[HSE06] ZrTi4Mn [#12], Ta_{Zr} center, 25% Ta doping: average DOS within approximately ±0.4 eV of the Fermi level = 0.561 states/eV per atom
[PET-OMat-S (machine-learned potential)] AsSBr [#11], Ge_{As} center, 1 in every 8 substituted (remark: doubtful: it includes the strain energy of another functional's geometry): ΔE_sub = 0.01 eV
[PBEsol] TiPdZn2 [#216], Cu_{Pd} center, 1 in every 8 substituted (remark: doubtful): ΔE_sub = 0.90 eV
[PBEsol] Sc4NbCo5 [#123] (remark: without LO-TO splitting): maximum zone-center phonon frequency (no LO-TO splitting) = 313 cm^-1
[r2SCAN] RaAs2O6 [#162], (10-11) surface plane, 3.5 Å thick: surface formation energy = 0.37 J/m^2
[HSE12s] SnN2 [Pa-3], (001) surface, 12.7 Å film: valence band maximum below the vacuum level = 4.52 eV
[r2SCAN] VAl12 [#204], neutral v_{Al} center, supercell of 52 atoms: mean radial shift ⟨Δr⟩ of the defect's first neighbours (negative if inward) = -0.012 Å, largest host-atom relaxation distance = 0.112 Å
[r2SCAN] FeC6N6H8O2 [#12], S_{N} center (next to 2 C), 1 in every 12 substituted: calculated largest Eg near the Fermi energy = 0.677 eV, calculated HOMO-LUMO energy gap ΔEHL = 0.117 eV
[HSE06] Al6BAs7 [#160], neutral V_{B} center, 56-site supercell, all Δμ = 0 relative to the elemental phases (remark: doubtful: it includes the strain energy of another functional's geometry): formation energy E_f = 0.68 eV
[r2SCAN] PtPd2Au [#12], (11-20) surface plane, 6.9 Å thick: mean nearest-neighbour distance = 2.686 Å, height difference between the highest and lowest nuclei in the film = 5.713 Å, shortest interatomic contact = 2.535 Å
[HSE06+D3(BJ)] HfTaSe [#129]: calculated bandgap energy = 0.00 eV
[r2SCAN] LaCuIn [P-62m], (10-10) surface, 12.9 Å film: average DOS within approximately ±0.2 eV of the Fermi level = 0.741 states/eV per atom
[HISS] Ga5Al2As2Sb5 [#1]: calculated largest Eg near the Fermi energy = 1.127 eV, calculated HOMO-LUMO energy gap ΔEHL = 1.127 eV
[r2SCAN] Bi3InSe6 [#36]: mh* (harmonic average over directions) = 0.516 m_0
[PBEsol] AgInBi [#216], (110) surface plane, 4.8 Å thick: surface formation energy = 0.50 J/m^2
[AM05] MgTaIrZn [#216], Ru_{Ir} center, 1 in every 8 substituted (remark: doubtful: it includes the strain energy of another functional's geometry): ΔE_sub = 0.92 eV